Compound, Symmetry, Method, Result
Sc2Hf3TiN6, C2/m, r²SCAN, bare conduction-electron plasma energy E_p 5.34 eV; lowest bare plasma energy over all polarisations 4.50 eV; lowest plasmon energy 2.63 eV; width of the transparent window on the high-energy side of the plasmon 0.00 eV; negative of the ratio of the real to the imaginary part of the permittivity at 633 nm 3.0; opaque-surface solar absorptance α_sol 27 %
Sr2Pd5Zn5, Pmmm, r²SCAN, mean Bader charge on strontium atoms 1.39 e; mean Bader charge on palladium atoms -0.67 e; mean Bader charge on zinc atoms 0.11 e
C16H13N3S2, P21, r2SCAN+rVV10, cell volume per atom 10.1 Å^3/atom
Co2PdSe4, Fd-3m, r²SCAN, reflectivity (450 nm) 45 %; reflectivity (550 nm) 51 %; reflectivity (633 nm) 48 %; reflectivity (650 nm) 48 %
Y4Pd3Ge, Pmm2, r²SCAN, absorptive part of the interband relative permittivity at 3 eV 9.3; absorptive part of the interband relative permittivity at 5 eV 7.3
Ba2CeUSe6, P21/c, r2SCAN+rVV10, local magnetic moment on Ce -0.99 μB; local magnetic moment on U 1.35 μB
PtSeO3, C2/m, r2SCAN+rVV10, V_zz(Se) -36.2 ×10²¹ V/m²; asymmetry parameter of the electric field gradient at Se 0.14
CsYTe4, P4/nbm, r²SCAN, non-SOC r2SCAN band gap 0.37 eV